First-principles data

Crystal, Space group, Case, Functional, Result
BaZnS2, Pnma, -, r²SCAN, r²SCAN adhesion energy per unit area on silver (001) 0.49 J m-2
B-type Sc2O3, C2/m, -, r²SCAN, r²SCAN adhesion energy per unit area on silver (001) 0.30 J m-2; r²SCAN-calculated excess energy per unit area of the interface with Ag(001) 1.54 J m-2; adhesion-to-cohesion ratio for contact with silver (001) at the r²SCAN level 0.15
CaSr2O3, "P-3m1, trigonal", -, r²SCAN, r²SCAN adhesion energy per unit area on silver (001) 0.37 J m-2; r²SCAN-calculated excess energy per unit area of the interface with Ag(001) 1.27 J m-2; adhesion-to-cohesion ratio for contact with silver (001) at the r²SCAN level 0.18
Al2Zn3S6, "R3, rhombohedral", -, r²SCAN, r²SCAN adhesion energy per unit area on silver (001) 0.63 J m-2; adhesion-to-cohesion ratio for contact with silver (001) at the r²SCAN level 0.32
Ba4Te2I3, "P-3m1, trigonal", partner: Ag(001), r²SCAN, r²SCAN adhesion energy per unit area on silver (001) 0.11 J m-2; adhesion-to-cohesion ratio for contact with silver (001) at the r²SCAN level 0.06; r²SCAN-calculated excess energy per unit area of the interface with Ag(001) 0.90 J m-2
ScY3O6, "R-3, rhombohedral", -, r²SCAN, r²SCAN adhesion energy per unit area on silver (001) 0.55 J m-2; adhesion-to-cohesion ratio for contact with silver (001) at the r²SCAN level 0.28
Sc2Se3O9, "P6_3/m, hexagonal", -, r²SCAN, r²SCAN adhesion energy per unit area on silver (001) 0.09 J m-2; r²SCAN-calculated excess energy per unit area of the interface with Ag(001) 1.30 J m-2; adhesion-to-cohesion ratio for contact with silver (001) at the r²SCAN level 0.05
Ba2CaO3, P-3m1, -, r²SCAN, r²SCAN adhesion energy per unit area on silver (001) 0.35 J m-2
ZnAlAsS, Pmn21, partner: Ag(001), r²SCAN, r²SCAN adhesion energy per unit area on silver (001) 0.43 J m-2; adhesion-to-cohesion ratio for contact with silver (001) at the r²SCAN level 0.21; r²SCAN-calculated excess energy per unit area of the interface with Ag(001) 1.02 J m-2
BaSr7Ti8O24, Pm-3m, "partner: Ag(001), face: (1 0 0)", r²SCAN, r²SCAN adhesion energy per unit area on silver (001) 0.67 J m-2